Calculated properties

Task: estimate the PET-OMAD-S (machine-learned potential) result for Cs2GeI4 (#139).
Answer: formation energy per atom -1.2 eV atom⁻¹

Q: What does DFT-LDA give for Sn4FeAl2O (P-3m1) (remark: doubtful: it includes the strain energy of another functional's geometry)?
A: The formation energy per atom is -0.1 eV atom⁻¹.

Q: What does r2SCAN+D3(BJ) give for InSbSeTe2 (#160)?
A: The formation energy per atom is -0.3 eV atom⁻¹.

Task: estimate the MS-PBEl result for YCd2Ga2 (I4/mmm) (remark: doubtful: it includes the strain energy of another functional's geometry).
Answer: formation energy per atom -0.3 eV atom⁻¹

Task: estimate the RPA@r2SCAN result for HgInPSe (#160).
Answer: formation energy per atom -0.3 eV atom⁻¹

Task: estimate the DFT-LDA result for Pb2CdS2Se (C2) (remark: doubtful: it includes the strain energy of another functional's geometry).
Answer: formation energy per atom -0.5 eV atom⁻¹

Q: What does DFT (PBEsol) give for MgPd4Zn3 (#123)?
A: The formation energy per atom is -0.6 eV atom⁻¹.

Q: What does DFT (PBEsol) give for Au3AgBi2In2 (Fmmm)?
A: The formation energy per atom is 0.0 eV atom⁻¹.